DFT results

With r²SCAN, we obtain for Ti2AlO (R-3m, no. 166) a magnetic moment per atom of 0.00 μ_B/atom.

With GGA-PBEsol, we obtain for Ti2CrFe4Be (P4/mmm, no. 123) a magnetic moment per atom of 0.00 μ_B/atom.

Calculations on Ba4N2Te (P2/m, no. 10) with r2SCAN+rVV10 yield a magnetic moment per atom of 0.00 μ_B/atom.

Calculations on Li5VO2F4 (P-3m1, no. 164) with HSE yield a magnetic moment per atom of 0.00 μ_B/atom.

Calculations on TbCdBiTe (P3m1, no. 156) with r²SCAN (remark: 4f moments left out) yield a magnetic moment per atom of 0.00 μ_B/atom.

With r²SCAN, we obtain for K2CuP (Cmcm, no. 63) a magnetic moment per atom of 0.00 μ_B/atom.

Calculations on CaIr2Al (R-3m) with r²SCAN yield a magnetic moment per atom of 0.00 μ_B/atom.

Calculations on TaNCl (P2_1/m, no. 11) with r2SCAN+rVV10 yield a magnetic moment per atom of 0.00 μ_B/atom.